Computed values

| Compound | Space group | System | Functional | Formation energy [eV atom⁻¹] |
|---|---|---|---|---|
| Nb2SeO6 | Immm | - | r²SCAN+rVV10 | -2.10 |
| Mg2AsBr | I-42d | - | r²SCAN | -0.97 |
| TaMo4C | P4/nmm | - | r²SCAN | -0.24 |
| Nd2Pd3Sb4 | P21/m | - | r²SCAN+rVV10 | -0.90 |
| InHf3N5 | C2/m | - | r²SCAN | -1.46 |
| NiPd5Se | P4/mmm | - | r²SCAN | -0.09 |
| InMo₃N₅ | Pmm2 | - | r²SCAN | -0.40 |
| HfV4O6 | Pnma | - | r²SCAN+U | -2.57 |
| PrScSiO₅ | C2/c | - | r²SCAN | -3.52 |
| MnHf₂TaN₅ | P1̄ | - | r²SCAN | -1.42 |
| Nb₂Ni₃P₄ | P3̄m1 | - | r²SCAN+rVV10 | -0.77 |
| Sr3Y2Sb4 | C2/c | no spin | r²SCAN | -1.30 |
| ScGaSb₂ | P3m1 | - | r²SCAN+rVV10 | -0.65 |
| Ba₂TiSiP₄ | F222 | - | r²SCAN | -0.95 |
| Cu₂Zr₂O₅ | P1̄ | - | r²SCAN | -2.52 |
| Tl₅Y₃S₁₂ | C2 | - | r²SCAN | -1.04 |
| Hf₂TaC | C2 | - | r²SCAN | -0.54 |
| BaCr₂RuO₆ | P1̄ | - | r²SCAN+U | -2.18 |
| AgTiVO₅ | I4/mmm | - | r²SCAN | -2.22 |
| Ca2SnI3 | P-3m1 | - | r²SCAN+rVV10 | -1.51 |
| YNiRuIr | Cm | - | r²SCAN | -0.45 |
| TcAu₂Tl₅ | C2/m | - | r²SCAN | 0.02 |
| ZnScO₂ | R3m | - | r²SCAN | -2.74 |
| spinel CuV₂S₄ | - | - | r²SCAN | -1.00 |
| AgAl3O5 | C2/m | - | r²SCAN | -2.74 |
| neodymium chromate(V) | I4₁/amd | - | r²SCAN+U | -2.75 |
| HfTi₂Nb₆WSe₁₆ | P6̄m2 | - | r²SCAN+rVV10 | -1.11 |
| LaThCo₄B₄ | F222 | - | r²SCAN | -0.41 |
| indium(I) oxide | P3̄m1 | - | r²SCAN | -0.75 |
| CrFe₃As₃ | P6₃/mmc | - | r²SCAN+rVV10 | -0.09 |
| V₆NiGe | Pm3̄ | - | r²SCAN | -0.24 |
| SrMo₂O₄ | P4/mmm | - | r²SCAN | -2.29 |